[MACE-MPA-0 (machine-learned potential)] CuNbO3 (space group R-3, No. 148) (remark: without LO-TO splitting): top zone-centre optical mode = 674 1/cm
[r²SCAN] MgNiCuZn (space group F-43m, No. 216), at 5 GPa (remark: without LO-TO splitting): top zone-centre optical mode = 333 1/cm
[PET-OMat-S (machine-learned potential)] MnCo2Ga3 (space group P4/mmm), -2.4% biaxial strain in the (110) plane (remark: without LO-TO splitting): top zone-centre optical mode = 265 1/cm
[MACE-MPA-0 (machine-learned potential)] Co3NiFe4 (space group Im-3m, No. 229) (remark: without LO-TO splitting): top zone-centre optical mode = 268 1/cm
[HSE12] HfRh2Ni (space group P4/mmm, No. 123) (remark: without LO-TO splitting): top zone-centre optical mode = 242 1/cm
[r²SCAN+D3(BJ)] Cu2SnCl6 (space group R3, No. 146) (remark: without LO-TO splitting): top zone-centre optical mode = 296 1/cm
[PET-OMat-S (machine-learned potential)] LaSc2Ga2 (space group I4/mmm, No. 139) (remark: without LO-TO splitting): top zone-centre optical mode = 227 1/cm
[PBEsol] AgYSSe (space group R3m) (remark: without LO-TO splitting): top zone-centre optical mode = 238 1/cm